DFT results

1. rhombohedral UB₂C (space group R-3m), P_C center, 1 out of 6: DFT-LDA DOS near E_F (about ±0.4 eV) 1.091 states/eV per atom, spin polarization near the Fermi level 23.92 %, total magnetic moment per cell 7.046 μ_B, maximum spin magnetic moment on a single atom 1.093 μ_B
2. orthorhombic cerium silicide (Ce₂Si₇) (space group Cmmm), In_Si center (4-fold site), 1 out of 28: GGA-PBEsol DOS near E_F (about ±0.4 eV) 1.069 states/eV per atom